DFT results

[DFT (PBEsol)] L12 Ir3Hf, at 2 GPa (remark: without LO-TO splitting): highest zone-center phonon = 184 cm⁻¹
[LAK] Ni2TaSi2 in Fmmm, No. 69: density of states within about 0.4 eV of the Fermi level = 0.477 states/eV per atom